crystal & symmetry & system & experimental value & theory & remark & computed energy gap [eV] \\
\hline
AgS$_8$Sc$_5$ & F$\bar{4}$3m & biaxially strained by -0.5% in the (111) plane & - & revPBE0 & - & 3.2 \\
As$_4$Ba$_3$Cu$_2$Mg$_2$ & P$\bar{3}$m1 & ε_[11$\bar{2}$0] = +1%, uniaxial & - & PBEsol & - & 0.2 \\
CdSnAs2 & Fdd2 & - & CdSnAs2 (chalcopyrite, I-42d): band gap = 0.26 eV (0 K) & PBEsol & - & 0.0 \\
rock-salt HgO & Fm-3m & at 4 GPa & HgO (montroydite, Pnma) at ambient pressure: band gap = 1.9 eV & HSE12s & - & 0.0 \\
SrCaMg4O6 & C2/m & +1.5% biaxial strain in the (001) plane, other dimensions held & - & HSE06 & - & 4.8 \\
MnO & P6$_3$mc & with the lattice vectors of CdO & unstrained MnO (manganosite, Fm-3m): band gap = 3.6 eV & HSE06 & - & 0.7 \\
AgCuMgSiS4 & I-4 & - & - & revTPSS & - & 1.6 \\
Cr$_3$Fe$_2$O$_8$ & R3m & - & - & PBEsol & - & 0.0 \\
AgAu$_2$Sn$_4$ & R$\bar{3}$m & pressurized to 4.5 GPa & - & r2SCAN & - & 0.0 \\
ILaNiO$_6$ & P312 & - & - & LDA+U & - & 2.5 \\
C6H4BClF3PO2 & C2/c & - & - & N12-SX & - & 4.2 \\
1T-NbS2 & P-3m1 & at 0.5 GPa & NbS2 (phase not stated) at ambient pressure: band gap = 0 eV (a metal, no gap) & rVV10 & - & 0.0 \\
ordered Si$_{0.5}$Sn$_{0.5}$ & I$\bar{4}$ & biaxially strained by +1.6% in the (001) plane & - & HSE06 & - & 0.9 \\
IrO$_3$ & R$\bar{3}$c & biaxially strained by -2% in the (11$\bar{2}$0) plane & - & PBEsol & - & 0.0 \\
CsKUBr6 & F-43m & +1.5% biaxial strain in the (111) plane, other dimensions held & - & PBEsol & doubtful & 0.0 \\
Mg$_7$PbS$_6$Se$_2$ & P3m1 & with the lattice vectors of CdMg$_7$S$_6$Se$_2$ & - & HSE06 & - & 2.3 \\
C$_4$SiTa$_2$Ti & P3m1 & P3m1 configuration, 40% heteroatomic pairs & - & HSE06 & - & 0.0 \\
Zn2HgSe2Te & Cm & - & - & WC & - & 0.5 \\
C$_6$H$_6$N$_4$O$_2$ & P$\bar{1}$ & - & - & HISS & - & 4.7 \\
As & P4$_2$/mnm & - & As (amorphous): band gap = 1.18 eV (300 K) & SCAN+rVV10 & - & 0.0 \\
Ge$_5$Mg$_3$P$_6$Sn & Cm & - & - & N12-SX & - & 0.0 \\
C$_3$Hf$_2$Ru$_2$ & C2/m & - & - & PBEsol+DMFT & - & 0.0 \\
ordered Hf$_2$In$_{0.5}$Ga$_{0.5}$ & Cmmm & - & - & HSE06 & - & 0.0 \\
Ca$_2$FeP$_2$Ru$_3$Si$_2$ & C2 & - & - & mBEEF & - & 0.0 \\